Calculations on TlMoO<sub>4</sub> in Cmmm with rMS-RPBEl yield a magnetic moment of 0.2 μB per atom.
With HISS, we obtain for VNiO<sub>4</sub> in C2/m a magnetic moment of 0.2 μB per atom.
Calculations on VH<sub>4</sub>O<sub>2</sub>I<sub>2</sub> in C2/m with MS-B86bl yield a magnetic moment of 0.3 μB per atom.
With DFT-LDA, we obtain for Ni<sub>2</sub>PdCo in P4/mmm a magnetic moment of 0.8 μB per atom.
With GGA-PBEsol, we obtain for Fe<sub>2</sub>Mn in Fmmm a magnetic moment of 1.6 μB per atom.
With MS0, we obtain for CoVAs in Pnma a magnetic moment of 0.3 μB per atom.
With HSE, we obtain for Ni<sub>2</sub>PtFe<sub>4</sub>Mn in Cm a magnetic moment of 2.2 μB per atom.
Calculations on V3SnSe8 in P-3m1 with r²SCAN+D3(BJ) yield a magnetic moment of 0.3 μB per atom.
With GAM, we obtain for PdCo in R-3m a magnetic moment of 1.1 μB per atom. In the lab, PdCo (phase not stated) shows a saturation moment per atom of 1.16 μB.
Calculations on IrMnTi<sub>4</sub>(1 1 0) in P4/mmm (8.5 Å thick film) with GGA-PBEsol yield a magnetic moment of 0.0 μB per atom.
With r²SCAN, we obtain for BaCuMnSe3 in Cmcm a magnetic moment of 0.7 μB per atom.
With r²SCAN, we obtain for NiBi<sub>2</sub>SrBaTe<sub>2</sub>O<sub>12</sub> in R3 a magnetic moment of 0.1 μB per atom.
With GGA-PBEsol, we obtain for Co<sub>4</sub>Fe<sub>3</sub>(1 0 1) in I4/mmm (8.3 Å thick film) a magnetic moment of 2.2 μB per atom.
Calculations on a thin film exposing the (100) face of FeBaSi<sub>3</sub> (thickness t ≈ 8 Å (ordered-cell indices)) with HSE yield a magnetic moment of 0.5 μB per atom.
With HSE, we obtain for Co5Ni7B4 in P1 a magnetic moment of 0.8 μB per atom.
With r²SCAN+rVV10, we obtain for iron diantimonide(0 1 0) in Pnnm (12.9 Å thick film) a magnetic moment of 0.5 μB per atom.
With HSE, we obtain for CrNbSi(10-10) in P-62m (11.4 Å thick film) a magnetic moment of 0.4 μB per atom.
Calculations on NiPd<sub>2</sub>CoFe<sub>4</sub>(1 1 0) in P4mm (5.6 Å thick film) with GGA-PBEsol yield a magnetic moment of 1.8 μB per atom.
With optPBE-vdW, we obtain for Co<sub>5</sub>Fe<sub>2</sub>Ti in I4/mmm (remark: doubtful) a magnetic moment of 1.4 μB per atom.
Calculations on BaCaRuAlO6 in F-43m with r²SCAN+D3(BJ) (remark: not the ground state) yield a magnetic moment of 0.3 μB per atom.
Calculations on CoFe<sub>2</sub>Mn(11-20) in P-6m2 (4.9 Å thick film) with GGA-PBEsol yield a magnetic moment of 2.3 μB per atom.
Calculations on NiPt<sub>4</sub>(1 1 0) in I4/m (12.9 Å thick film) with HSE yield a magnetic moment of 0.6 μB per atom.
With AM05, we obtain for NbCo3NiAg in R3m a magnetic moment of 0.4 μB per atom.
With BEEF-vdW, we obtain for NiCo<sub>2</sub>Fe(1 1 0) in P4mm (5.2 Å thick film) a magnetic moment of 1.7 μB per atom.
Calculations on the (001) surface of MnTiF6 in Fm-3m (7.9 Å film) with r²SCAN+rVV10 yield a magnetic moment of 0.6 μB per atom.
Calculations on Al<sub>2</sub>Co<sub>2</sub>Ti(11-20) in R3m (6.9 Å thick film) with GGA-PBEsol (remark: doubtful: the cells may differ in a second way, such as a distortion that only some of them made, so their differences needn't come from the stated change) yield a magnetic moment of 0.2 μB per atom.
With r²SCAN, we obtain for chromium gallium carbide(11-20) in R-3m (5.7 Å thick film) a magnetic moment of 1.0 μB per atom.
With GGA-PBEsol, we obtain for Cu<sub>6</sub>SrBaO<sub>8</sub> in Immm a magnetic moment of 0.1 μB per atom.
Calculations on Ni<sub>2</sub>CeSi<sub>2</sub>(1 0 0) in I4/mmm (6.0 Å thick film) with GGA-PBEsol yield a magnetic moment of 0.1 μB per atom.
With r²SCAN, we obtain for a thin film exposing the (101) face of Cu<sub>5</sub>AgPt<sub>4</sub> (t<sub>film</sub> ≈ 8 Å, surface ∥ parent {501}_tet, Ru replacing the outermost Cu) a magnetic moment of 0.1 μB per atom.
Calculations on samarium oxyfluoride in R-3m with HLE17 yield a magnetic moment of 1.7 μB per atom.
Calculations on a thin film exposing the (001) face of Zr<sub>2</sub>Sc<sub>2</sub>N<sub>3</sub> (slab thickness of about 11 Å, indexed in the ordered cell, Zr atoms nearest the surface replaced with Ti) with GGA-PBEsol yield a magnetic moment of 0.2 μB per atom.